K3Ni2IO9 (space group P63/mmc) was studied in r2SCAN+U, where its formation energy equals -1.04 eV/atom.
Within DFT (r2SCAN), the (111) tetragonal N5Ru2Zr8 surface (space group #123) is found to have an E_surf of 1.89 J/m2.
the (101) orthorhombic Au3Y surface (space group #59) was studied in DFT (r2SCAN), where its E_surf equals 0.97 J/m2.
Within DFT (r2SCAN), BaAl2Si2O8 (space group P21/c) is found to have a hole self-trapping energy of 0.93 eV and a single-particle level of the hole polaron measured from the VBM of 2.30 eV.
Within DFT (r2SCAN), orthorhombic O4RhTa (space group #65) is found to have a calculated density of 8.63 g/cm3, a ΔE vs. competing phases of 53 meV per atom and an atomization energy per atom of 6.27 eV/atom.
the (001) orthorhombic Al2BMn surface (space group #47) was studied in DFT (r2SCAN), where its E_surf equals 1.13 J/m2.
Within hybrid DFT (HSE06), rhombohedral I7In4Rb3 (space group #146) is found to have a computed E_gap of 3.10 eV.
monoclinic Ba4S12TiZr3 (space group #14) was studied in r2SCAN+rVV10, where its formation energy equals -2.10 eV/atom.